Computed values

Formula; System; Method; Distance between the central Al atom and a coordinating Cl atom [Å]; Al–P separation [Å]; Bond angle ∠(Cl–Al–Cl) [°]; Angle between the Al–Cl and Al–P bonds [°]
gaseous AlCl3(PMe3); name: trichloro(trimethylphosphine)aluminium; ωB97X-D3(BJ); 2.119; 2.377; 116; 102